Simulation summary

Task: estimate the HSE06+D3(BJ) result for silicon carbide (SiC) (space group Cmmm) (applied [010]–[100] shear of +2.25%).
Answer: strain energy 0.289 meV per atom and shear stress 0.342 GPa

Task: estimate the r2SCAN result for Ba2S3 (space group P-1).
Answer: maximum zone-centre vibrational frequency of the computational cell 261.2 1/cm

Q: What does HSE06 give for NaLiRaSnSe4 (space group I-4) (+1.2% axial strain in the [001] direction)?
A: The computed smallest valence-to-conduction band gap at the same k-point is 2.985 eV.

Task: estimate the PBEsol result for Ba6Bi3IBr2 (space group C2/m).
Answer: bulk modulus B 21 GPa

Q: What does SevenNet-l3i5 (machine-learned potential) give for BaMgO2 (space group P4/nmm) (remark: doubtful: the cell is unstable against strain in DFT)?
A: The elastic tensor component C11 is 95.64 GPa, the elastic tensor component C12 is 157.2 GPa, the elastic tensor component C13 is 42.95 GPa, the elastic tensor component C33 is 157.8 GPa and the elastic tensor component C44 is 37.59 GPa.

Q: What does r2SCAN give for Ir2RhCu (space group P4mm)?
A: The volume is 13.5 Å3/atom.

Task: estimate the PBEsol result for WMn2Si (space group Fm-3m).
Answer: E_form -0.36 eV per atom

Task: estimate the PBEsol result for CaNiCu2 (space group R3m).
Answer: lowest zone-center optical phonon frequency (negative if imaginary) 91.48 1/cm

Q: What does rVV10 give for Bi2Sb2S3Te3 (space group R-3m)?
A: The lowest zone-center optical phonon frequency (negative if imaginary) is 18.02 1/cm.

Q: What does optB88-vdW give for yttrium oxyorthogermanate (Y2GeO5) (space group Cmc21) (+1% (001) biaxial strain)?
A: The computed smallest valence-to-conduction band gap at the same k-point is 2.425 eV.

Task: estimate the PBEsol result for TlMgBiBr6 (space group P312).
Answer: bulk modulus B 16 GPa

Task: estimate the r2SCAN result for InAl5As3P3 (space group P3m1).
Answer: lowest zone-center optical phonon frequency (negative if imaginary) 40.69 1/cm

Q: What does SevenNet-0 (machine-learned potential) give for Cd4SSeTe2 (space group Cm)?
A: The GH is 10.17 GPa, the Young's modulus E in the Hill approximation is 27.97 GPa, the Hill-averaged Poisson ratio is 0.374, the isotropic aggregate VP is 3.099 km/s, the polycrystalline transverse sound velocity is 1.389 km/s and the Debye temperature from elastic constants is 146.7 K.

Task: estimate the AM05 result for Zr2NbIr (space group Ama2) (remark: doubtful: it includes the strain energy of another functional's geometry).
Answer: E_form -0.42 eV per atom

Q: What does r2SCAN give for Mg6Zn2N (space group P4/mmm)?
A: The average DOS within approximately ±0.2 eV of the Fermi level is 0.270 states/eV per atom.

Q: What does vdW-DF-cx give for Sn3Ge (space group Fm-3m)?
A: The volume is 25.2 Å3/atom.

Q: What does r2SCAN+D3(BJ) give for Y4Ge2Br3Cl (space group Cm)?
A: The lattice parameter along the a axis is 20.65 Å, the b-axis length is 4.106 Å, the cell parameter along the c axis is 7.105 Å, the theoretical density is 4.555 g/cc, the average nearest-neighbour interatomic distance is 2.869 Å and the angle between the a and c axes of the conventional cell is 110.1 deg.

Task: estimate the DD-RSH-CAM result for ScClIBr (space group C2).
Answer: computed band gap 5.01 eV

Q: What does MACE-MPA-0 (machine-learned potential) give for SrLaZnIn (space group F-43m)?
A: The E_form is -0.36 eV per atom.

Task: estimate the HSE06 result for La4CuIn3 (space group Pmm2).
Answer: computed band gap 0.00 eV

Task: estimate the PBEsol result for La2Co8AlGa (space group Immm).
Answer: bulk modulus B 134 GPa

Task: estimate the HISS+SOC result for Ta2WCN2 (space group Amm2).
Answer: computed band gap 0.00 eV

Task: estimate the r2SCAN result for Hf6ZrTiPd4 (space group I4mm).
Answer: average DOS within approximately ±0.4 eV of the Fermi level 0.649 states/eV per atom, maximum zone-centre vibrational frequency of the computational cell 228.8 1/cm and ΔE_mix vs. P4mm Hf3TiPd2 and P4mm Hf3ZrPd2 6.245 meV per atom

Task: estimate the HSE06 result for Ba4GeAs (space group P4/mmm).
Answer: volume 41.8 Å3/atom

Q: What does vdW-DF3-opt1 give for L12 Pt3In (+3.6% axial strain in the [001] direction)?
A: The average DOS within approximately ±0.2 eV of the Fermi level is 0.786 states/eV per atom, the avg. Fermi velocity vF is 3.796 10⁵ m/s and the uniaxial normal stress (compression negative) is 5.366 GPa.

Task: estimate the PBEsol result for CuZnAl4 (space group I41/amd).
Answer: elastic tensor component C33 138.1 GPa, elastic tensor component C44 65.28 GPa, Hill-averaged Poisson ratio 0.255, isotropic aggregate VP 6.263 km/s, polycrystalline transverse sound velocity 3.591 km/s and Debye temperature from elastic constants 467.6 K

Q: What does HSEsol give for TiW5Sb2 (space group P-4m2)?
A: The volume is 16.2 Å3/atom.

Task: estimate the PBEsol result for A15 niobium-tin (+2% [111] uniaxial strain, lateral dimensions fixed).
Answer: lowest zone-center optical phonon frequency (negative if imaginary) 83.79 1/cm

Task: estimate the HSE06 result for Ga4PBi2Sb (space group R3m).
Answer: computed band gap 0.00 eV

Task: estimate the vdW-DF3-opt2 result for SrMg2PtCd (space group I4mm) (remark: doubtful: it includes the strain energy of another functional's geometry).
Answer: E_form -0.53 eV per atom

Task: estimate the PBEsol result for Pt3C (space group R-3c).
Answer: volume 13.2 Å3/atom

Task: estimate the HSE06 result for KBrF2 (space group P63/mmc).
Answer: computed smallest valence-to-conduction band gap at the same k-point 4.355 eV, directionally averaged hole effective mass (harmonic mean) 2.276 m_0, elastic tensor component C11 22.99 GPa, elastic tensor component C12 10.55 GPa, elastic tensor component C13 14.31 GPa and elastic tensor component C33 34.03 GPa